Simulation summary

We ran r2SCAN+D3(BJ)-ATM on Al4B4N4As3P [P-6m2] (+4.5% biaxial strain in the (0001) plane, other dimensions held) and found that its lowest optical phonon at the zone centre (negative if imaginary) is -31.84 cm⁻¹.
We ran MACE-MPA-0 (machine-learned potential) on MoZr4N5 [R-3m] and found that its lowest optical phonon at the zone centre (negative if imaginary) is 40.51 cm⁻¹.
When AlIrRuTi [P4mm] (-1% uniaxial strain along [110]) is calculated with PET-OMat-S (machine-learned potential), the lowest optical phonon at the zone centre (negative if imaginary) is 136.1 cm⁻¹.
When HgMgF4 [Cmmm] is calculated with GGA-PBE, the lowest optical phonon at the zone centre (negative if imaginary) is 46.53 cm⁻¹.
When Al3InAs4 [P-43m] (+2.25% uniaxial strain along [001], other dimensions held) is calculated with GGA-PBE, the lowest optical phonon at the zone centre (negative if imaginary) is 70.79 cm⁻¹.
When Al2Ga [P-3m1] is calculated with GGA-PBEsol, the lowest optical phonon at the zone centre (negative if imaginary) is 69.51 cm⁻¹.
When AlGaPSb [P3m1] is calculated with r²SCAN, the lowest optical phonon at the zone centre (negative if imaginary) is 71.69 cm⁻¹.
When SnSi6C4Ge3 [R3m] is calculated with MACE-MPA-0 (machine-learned potential), the lowest optical phonon at the zone centre (negative if imaginary) is 16.41 cm⁻¹.
When FeRhNi2 [F-43m] is calculated with MACE-MPA-0 (machine-learned potential), the lowest optical phonon at the zone centre (negative if imaginary) is 156.2 cm⁻¹.
When alpha-molybdenum disilicide [I4/mmm] is calculated with MACE-MPA-0 (machine-learned potential), the lowest optical phonon at the zone centre (negative if imaginary) is 254.9 cm⁻¹.
We ran MACE-MPA-0+D3(BJ) (machine-learned potential) on tetragonal barium titanate [P4mm] (+1% biaxial strain in the (110) plane) and found that its lowest optical phonon at the zone centre (negative if imaginary) is -156.3 cm⁻¹.
We ran GGA-PBEsol on HgZnO2 [P3m1] and found that its lowest optical phonon at the zone centre (negative if imaginary) is 25.05 cm⁻¹.
When zinc chloride [Pnnm] is calculated with GGA-PBEsol, the lowest optical phonon at the zone centre (negative if imaginary) is 14.12 cm⁻¹, the mean electronic relative permittivity is 4.107 and the long-wavelength refractive index (mean over directions) is 2.027. Experiment gives ZnCl2 (phase not stated) a refractive index of 1.681 (at 589 nm).
When FeSi-type ruthenium monosilicide [P2_13] is calculated with SevenNet-0 (machine-learned potential), the lowest optical phonon at the zone centre (negative if imaginary) is 101.2 cm⁻¹.
When GaScN2 [P3m1] (+4.5% biaxial strain in the (11-20) plane) is calculated with GGA-PBEsol, the lowest optical phonon at the zone centre (negative if imaginary) is 135.3 cm⁻¹, the mean electronic relative permittivity is 6.799 and the long-wavelength refractive index (mean over directions) is 2.607.
When Th3Ge2 [P4/mbm] is calculated with r²SCAN, the lowest optical phonon at the zone centre (negative if imaginary) is 64.12 cm⁻¹.
We ran GGA-PBE on B2 AlSc [Pm-3m] (-2.4% biaxial strain in the (001) plane) (remark: doubtful: differences from other cells or methods may come from unequal k-meshes, smearings or other settings) and found that its lowest optical phonon at the zone centre (negative if imaginary) is 279.5 cm⁻¹.
When MoW [Cmme] (at 3 GPa) is calculated with EAM (force field), the lowest optical phonon at the zone centre (negative if imaginary) is 103.0 cm⁻¹.
We ran PET-OMat-S (machine-learned potential) on Ti2CoP2Cl2 [Cm] and found that its lowest optical phonon at the zone centre (negative if imaginary) is 120.0 cm⁻¹.
We ran r2SCAN+rVV10 on SnTiSe4 [P3m1] and found that its lowest optical phonon at the zone centre (negative if imaginary) is 19.87 cm⁻¹.
When ZB indium arsenide (+2% biaxial strain in the (110) plane) is calculated with GGA-PBE, the lowest optical phonon at the zone centre (negative if imaginary) is 190.8 cm⁻¹.
When Al3Pt2 [P-3m1] (-2.4% biaxial strain in the (0001) plane) is calculated with MACE-MPA-0 (machine-learned potential), the lowest optical phonon at the zone centre (negative if imaginary) is 104.3 cm⁻¹.
We ran PET-MAD-S 1.6+D3(BJ) (machine-learned potential) on WSTe [P-6m2] (-1.2% biaxial strain in the (0001) plane) and found that its lowest optical phonon at the zone centre (negative if imaginary) is 26.57 cm⁻¹.
When an atomically thin sheet of vanadium ditelluride is calculated with GGA-PBEsol, the lowest optical phonon at the zone centre (negative if imaginary) is 88.65 cm⁻¹.
When PZT 50/50 [P4/mmm] is calculated with AM05, the lowest optical phonon at the zone centre (negative if imaginary) is -219.4 cm⁻¹.
When GaBP2 [R3m] is calculated with GGA-PBEsol, the lowest optical phonon at the zone centre (negative if imaginary) is 123.2 cm⁻¹.
When Pd2Co2SiGe [Pm] is calculated with PET-OMat-S (machine-learned potential), the lowest optical phonon at the zone centre (negative if imaginary) is 88.34 cm⁻¹.
We ran SevenNet-0 (machine-learned potential) on GeHfO4 [P2_1] and found that its lowest optical phonon at the zone centre (negative if imaginary) is 13.37 cm⁻¹.
We ran PET-OMAD-S (machine-learned potential) on 2H-silver (+1% uniaxial strain along [0001]) and found that its lowest optical phonon at the zone centre (negative if imaginary) is 75.04 cm⁻¹.
We ran GFN1-xTB (tight binding) on rhombohedral graphite (C) [R-3m] (+2% biaxial strain in the (0001) plane) and found that its lowest optical phonon at the zone centre (negative if imaginary) is 782.6 cm⁻¹.
We ran GGA-PBE on ZnCdSe2 [P-4m2] and found that its lowest optical phonon at the zone centre (negative if imaginary) is 52.21 cm⁻¹.
When GeSi2N4 [Imma] (+0.8% biaxial strain in the (001) plane) is calculated with GFN1-xTB (tight binding), the lowest optical phonon at the zone centre (negative if imaginary) is 105.5 cm⁻¹.